First-principles data

r2SCAN+U gives Ni3O5Ti in R-3m, rhombohedral a density of 5.53 g/cm³ and an energy above competing phases of 15 meV/atom.
r2SCAN meta-GGA predicts that MgNi4Zn3 in I4/mmm has a density of 7.91 g/cm³, an energy above competing phases of 29 meV/atom, a cohesive energy of 3.30 eV/atom and a states at Fermi level of 0.29 per eV per atom.